Computed values

Q: What does r2SCAN ΔSCF on r2SCAN+rVV10 geometries give for a Hf atom (bonded to 4 N, and to O of the surface) of intact adsorbed Hf(NMe2)4 on OH-terminated amorphous HfO2 (6.7 OH nm⁻²) (surface concentration Γ = 0.84 nm⁻²) (remark: not checked against measurements; one small patch, and a learned potential made the glass; at best metastable, as a reacted form is lower; a bond of the surface opens; less sure for a transition metal in a compound)?
A: The Hf 4f7/2 core-level binding energy shift relative to hafnium bonded to 4 nitrogen atoms in gas-phase tetrakis(dimethylamido)hafnium is -0.11 eV, the initial-state part of the Hf 4f7/2 shift (relative to Hf bonded to 4 N in gaseous Hf(NMe2)4) is 0.68 eV and the final-state (screening) part of the Hf 4f7/2 shift (relative to Hf bonded to 4 N in gaseous Hf(NMe2)4) is -0.79 eV.